Simulation summary

Calculations on Mo_Sn in rutile tin dioxide (net spin 0 μB at charge +2 and 1 μB at charge +1) with HISS yield a mass-weighted displacement ΔQ between charge states +2 and +1 of 2.07 amu^½ Å and a largest atomic displacement between the +2 and +1 charge states of 0.12 Å.
Calculations on Y_Hf in HfZrO4 (HZO) in Pc (polar orthorhombic phase, Hf and Zr in alternate (001) planes, charge +1, spin 1, about C1 symmetry, nucleus: O with 2 Hf at 2.06 to 2.12 Å and 1 Zr at 2.19 Å, 2.72 Å from the atom with the most spin) with PBEsol on HSE06 geometries (remark: a lower, rearranged state exists; the defect's images may have set the spin's place) yield an isotropic ¹⁷O HFCC of -2.15 MHz, a ¹⁷O anisotropic hfi parameter (A∥ − a)/2 of -5.19 MHz, a quadrupolar coupling constant χ of oxygen-17 of 0.80 MHz and a Voronoi spin population of the atom of 0.067 electrons.
With ωB97X-D3(BJ), we obtain for the gas-phase protolysis Al(CH3CH(CH3)O)(CH3)2 + CH3OH → Al(CH3O)(CH3)2 + CH3CH(CH3)OH a 298 K reaction entropy at 1 bar of 4.4 J/(mol K) and a vibrational zero-point term in Δ_rH of 0.9 kJ mol⁻¹.
Calculations on the La_Hf-W_Hf associate in monoclinic hafnium oxide (charge 0, spin 1/2, about C1 symmetry, nucleus: O with 3 Hf at 2.09 to 2.39 Å, 1 W at 2.17 Å and 1 O at 2.32 Å, 2.17 Å from the atom with the most spin) with r²SCAN on HSE06 geometries (remark: in a test radical the isotropic part was over 25% off the all-electron value) yield an isotropic ¹⁷O HFCC of -3.48 MHz and a ¹⁷O anisotropic hfi parameter (A∥ − a)/2 of -3.08 MHz.
With HISS, we obtain for a Se vacancy with added 2 F near the interface of amorphous Al2O3 on monolayer WSe2 (1.6 Å into the monolayer WSe2 from interface 1) (remark: one site in one model; the passivant doesn't stay bonded at the defect; not checked against measurements) a binding energy (positive if bound) relative to 2 free F atoms (Fermi level at the CBM of monolayer WSe2) of 9.72 eV.
Calculations on H interstitial migration in Ti2CN in I41/amd (no tunneling, in the slowest direction, within the (001) plane) with r²SCAN+rVV10 + harmonic transition-state theory on rescaled r²SCAN geometries and vibrations (remark: not checked against measurements; most of the impurity would be trapped at vacancies, so a measured diffusivity would be lower) yield a base-10 logarithm of the Arrhenius prefactor for diffusion in m²/s at 400 °C of -6.4.
Calculations on a Zn atom (bonded to 4 O; 3.45 Å from the defect) at interstitial H (charge -1; as H on metal; nearest metals Ga at 1.6 Å, Zn at 1.8 Å, Ga at 3.1 Å, In at 3.2 Å and Ga at 3.3 Å) in amorphous In-Ga-Zn oxide (In:Ga:Zn = 1:3:2) with HSE06 on r²SCAN geometries (remark: such values missed their lab check; a learned potential made the glass; usually not the lowest form at this charge) yield a C_Q (e²qQ/h) of ⁶⁷Zn of -22.4 MHz.
Calculations on MoBr3 surface species on a Mo5Si3(110) slab with silicon termination with r²SCAN+rVV10//rev-vdW-DF2 (remark: the same calculation in rev-vdW-DF2 missed its lab check) yield a binding energy to the surface (negative if bound) of -5.14 eV and an E_form (ref. Mo(s), HBr(g), H2(g)) of -4.70 eV.
With r²SCAN+rVV10, we obtain for the reaction W-O + HCl → W-Cl + H-O of one molecule with one W-O bond in amorphous WO3 (at one 1.93 Å bond picked as typical, with the attacked W bonded to 6 O, and the leaving O to 2 W at an angle of 109° to the bond) (remark: a learned potential made the glass; its cells are open ones, with large voids; the attacked bond doesn't fully break) a zero-point vibrational energy (ZPVE) correction to the saddle-point energy relative to the free molecule and the gas-free glass of 0.01 eV and a change in zero-point energy on reaction (from the free molecule and the empty glass) of 0.15 eV.
With PBEsol on HSE06 geometries, we obtain for interstitial Zn in zinc-blende SiGe in F-43m (an ordered alloy, charge +1, spin 1/2, about Td symmetry, nucleus: Si with 4 Ge at 2.41 to 2.47 Å and 1 Zn at 2.50 Å, 2.5 Å from the atom with the most spin, mean of 4 alike) (remark: another electronic state than HSE06's; not a gapped ground state in this method; the isotropic part lacks core polarization) a ²⁹Si isotropic hf coupling (A_xx + A_yy + A_zz)/3 of 0.05 MHz and an anisotropic ²⁹Si hyperfine constant b (A∥ = a + 2b) of -0.07 MHz.
With DFT-HSE06, we obtain for O-site vacancy in amorphous quaternary In–Ga–Zn–O, In:Ga:Zn = 1:1:4 (mean over 3 sites with 1 In + 3 Zn around the O site) (remark: a learned potential made the glass; not checked against measurements; the RPA puts such levels lower in energy; some of its traps are shallow in r2SCAN, and may ionise in a larger cell) an energy of the conduction band minimum relative to the (+2/0) transition level, after any downhill hop at each charge of 0.00 eV.
Calculations on the reaction O-SnBr3* + H2O → O-SnBr2(OH)* + HBr (co-reactant's ligand exchange; following O-H* + SnBr4 → O-SnBr3* + HBr; the grafted Sn is bonded to one O of the surface) on low-cristobalite SiO2(101) carrying 4.9 single (Q³) SiOH groups per 100 Å² (1.63 nm² cell) with HSE06-D3(BJ)//r²SCAN+rVV10 with a CCSD(T) cluster correction (remark: r2SCAN+rVV10 missed its lab check on barriers) yield an activation energy E_a measured from the adsorbed state of 1.26 eV, a transition-state energy relative to the separated reactants of 0.39 eV, a back-reaction barrier from the surface-bound products of 0.22 eV and an overall barrier for reaction and desorption, taken as the largest uphill energy difference from any earlier to any later state of 1.44 eV.